DFT results

Formula	Symmetry	System	Method	Remark	Result
Si–C bond breaking by OH⁻ ions in aqueous solution for SiF3–C6H5, a cluster model of an unexposed or plasma-treated low-k dielectric film	-	microsolvated by 3 extra waters, 1 mol/L etchant, associative route	ωB97M-V/SMD//B3LYP-D4	this method missed its lab check	gas-phase electronic contribution to the activation free energy at 25 °C 143.2 kJ mol⁻¹; implicit-solvent correction to the activation free energy at 25 °C -6.1 kJ mol⁻¹; vibrational zero-point term in the activation Gibbs energy at T = 25 °C -10.5 kJ mol⁻¹; thermal enthalpy term ΔH‡_therm of the Gibbs energy of activation at 25 °C -4.3 kJ mol⁻¹; contribution of the entropy of activation to ΔG‡ at 25 °C (−TΔS‡) 9.6 kJ mol⁻¹
single Nb atom adsorbed on clean MgO(100)	-	-	HSE06+D3(BJ)//r²SCAN+rVV10	the same calculation in r2SCAN+rVV10 missed its lab check on metal adatoms	adatom binding energy relative to the free atom (negative = bound) -1.821 eV
Mo substituting for W at the coincidence interface of tetragonal WSi2(110) with Ti-terminated TiN(111)	-	most stable site, one solute atom per 0.71 nm², matched at 4:9 surface cells, rotated by 0.2°, TiN strained by 1.2% and 0.4%	r²SCAN	an idealized interface, with no sites tried inside the TiN	nearest Ti neighbour distance from the Mo solute 2.53 Å; nearest Si neighbour distance from the Mo solute 2.57 Å; nearest W neighbour distance from the Mo solute 3.21 Å; Q_Bader(Mo solute) -0.13 e; Hirshfeld-projected local moment on the Mo impurity atom 0.00 μ_B; Voronoi volume V_V of solute Mo 14.4 Å3
an extra O atom in amorphous TiB2	-	mean over cells, no tunneling	PBEsol + harmonic transition-state theory on rescaled r²SCAN geometries and vibrations	not checked against measurements; the glass itself settled at a site, which makes this unsure; the glass itself settled at a saddle, which makes this unsure; a most stable site has a host atom moved to another place, and a lower one may have been missed; an unconverged hop may be higher; a lower path may have been missed; for H in metallic glasses such barriers are mostly above the measured ones; a learned potential made the glass; may be off by several orders of magnitude	log₁₀(D/m² s⁻¹) at 25 °C -63.9; log₁₀(D/m² s⁻¹) at 100 °C -52.4; log₁₀(D/m² s⁻¹) at 400 °C -32.0
ordered Hf0.5Zr0.5O2	Pc, monoclinic	defect pair of a C substitutional on O and an Y substitutional on Hf, ordered alloy, lowest-energy configuration for each charge state	HSE	its two charges lie on unlike sites or axes; not checked against measurements	defect level E(+1/-1) − E_v, hydrostatic strain with ΔV/V₀ = -1.5% 3.287 eV; defect level E(+1/-1) − E_v, hydrostatic strain with ΔV/V₀ = +1.5% 3.297 eV; Fermi level above E_V at which the stable charge state changes between +1 and -1, with -2% biaxial strain in the (001) plane 3.128 eV; (+1/-1) charge transition level above the VBM at -1% strain under uniaxial stress along [100] 3.303 eV; (+1/-1) charge transition level above the VBM at +1% strain under uniaxial stress along [100] 3.277 eV
MoOCl4(ads) → MoOCl3(ads) + Cl(ads) on Mo(321) at a Cl precoverage of 7.2 nm⁻²	-	cell cross-section 1.11 nm^2	RPBE//rev-vdW-DF2	the saddle has no imaginary mode on a rigid slab; the layer rearranges into a higher form than its reference, and a lower one may exist	ΔE_TS relative to the clean surface (gas-phase reference for both) 5.30 eV
isolated O adatom on single-layer MoTe2	-	-	GGA-PBEsol	not checked against measurements	adatom binding energy relative to the free atom (negative = bound) -3.342 eV
As2Se3	C2/m	Bi on As's site, on the 4i site with 3 Se neighbours at a mean 2.47 Å	DD-RSH-CAM	this method missed its lab check	single stable charge state of the dopant 0.00 e